Formula	Method	Interface distance d_int [angstrom]
Cu(001)/monoclinic tungsten trioxide-structured WO₃(010) stack	r²SCAN+rVV10	1.49